HSE06+rVV10 on r2SCAN+rVV10 geometries predicts that one Li atom on substrate-free monolayer 1H-MoS2 with a Mo-centred vacancy complex that includes all six S neighbours, three from each face (remark: the same calculation in r2SCAN+rVV10 missed its lab check; the empty opening is metastable) has an E_b at the lowest-energy site, relative to the free atom (positive = bound) of 3.41 eV, an energy of the transition state for crossing the sheet, with the free atom as zero of -3.48 eV, a ΔE at the most stable site, relative to an adatom on the defect-free sheet of -1.48 eV and a relative energy of the pass-through transition state (zero: adatom on pristine sheet) of -1.56 eV.

rev-vdW-DF2 on r2SCAN+rVV10 geometries gives one Ir atom on free-standing monolayer h-BN with a single B vacancy, at 2% biaxial tension (remark: the same calculation in r2SCAN+rVV10 missed its lab check) an E_b at the lowest-energy site, relative to the free atom (positive = bound) of 9.68 eV, an energy of the transition state for crossing the sheet, with the free atom as zero of -8.00 eV, a ΔE at the most stable site, relative to an adatom on the defect-free sheet of -8.56 eV and a relative energy of the pass-through transition state (zero: adatom on pristine sheet) of -6.88 eV.

r2SCAN+rVV10 predicts that one Rh atom on free-standing monolayer h-BN with a 21.8° tilt boundary of pentagons and heptagons, with B-B bonds (remark: this method missed its lab check) has an E_b at the lowest-energy site, relative to the free atom (positive = bound) of 2.35 eV, an energy of the transition state for crossing the sheet, with the free atom as zero of 0.85 eV, an energy change on moving one Rh atom from the bulk to its most stable site of 3.43 eV, an energy at the through-sheet saddle point with respect to bulk rhodium of 6.64 eV, a ΔE at the most stable site, relative to an adatom on the defect-free sheet of -1.35 eV and a relative energy of the pass-through transition state (zero: adatom on pristine sheet) of 1.86 eV.

rev-vdW-DF2 on r2SCAN+rVV10 geometries gives one Fe atom on free-standing monolayer 1H-MoSe2 with one Se vacancy in the upper face (remark: the same calculation in r2SCAN+rVV10 missed its lab check) an E_b at the lowest-energy site, relative to the free atom (positive = bound) of 3.77 eV, an energy of the transition state for crossing the sheet, with the free atom as zero of -1.09 eV, a ΔE at the most stable site, relative to an adatom on the defect-free sheet of -1.91 eV and a relative energy of the pass-through transition state (zero: adatom on pristine sheet) of 0.76 eV.

RPBE on r2SCAN+rVV10 geometries gives one Ag atom on free-standing pristine monolayer 1H-WSe2, at 6% biaxial tension (remark: the same calculation in r2SCAN+rVV10 missed its lab check; may not be converged) an E_b at the lowest-energy site, relative to the free atom (positive = bound) of -0.20 eV and an energy of the transition state for crossing the sheet, with the free atom as zero of 2.12 eV.

rev-vdW-DF2 gives one Ta atom on free-standing monolayer 1H-TaS2 with one Ta vacancy (remark: the same calculation in r2SCAN+rVV10 missed its lab check) an E_b at the lowest-energy site, relative to the free atom (positive = bound) of 13.68 eV, an energy change on moving one Ta atom from the bulk to its most stable site of -5.42 eV and a ΔE at the most stable site, relative to an adatom on the defect-free sheet of -6.34 eV.

r2SCAN+rVV10 predicts that one Sc atom on unsupported perfect graphene (remark: this method missed its lab check) has an E_b at the lowest-energy site, relative to the free atom (positive = bound) of 1.56 eV, an energy of the transition state for crossing the sheet, with the free atom as zero of 5.81 eV, an energy change on moving one Sc atom from the bulk to its most stable site of 2.64 eV and an energy at the through-sheet saddle point with respect to bulk scandium of 10.01 eV.

HSE06+rVV10 on r2SCAN+rVV10 geometries predicts that one Na atom on free-standing pristine monolayer 1T-TiS2 (remark: the same calculation in r2SCAN+rVV10 missed its lab check) has an E_b at the lowest-energy site, relative to the free atom (positive = bound) of 2.78 eV and an energy of the transition state for crossing the sheet, with the free atom as zero of 1.56 eV.